AgCu₅Sn₂ (space group Pm) was studied in r²SCAN+rVV10, where its density of states within about 0.4 eV of the Fermi level equals 0.245 states/eV per atom.

WMo₂ReTe₈ (space group Pmm2) was studied in r2SCAN, where its density of states within about 0.4 eV of the Fermi level equals 0.215 states/eV per atom.

aluminium monoxide (space group F4̄3m) was studied in PBEsol+U, where its density of states within about 0.4 eV of the Fermi level equals 0.371 states/eV per atom.

ZrTi3Se8 (space group P-4m2) (-1% biaxial strain in the (100) plane) was studied in MS2, where its density of states within about 0.4 eV of the Fermi level equals 0.334 states/eV per atom.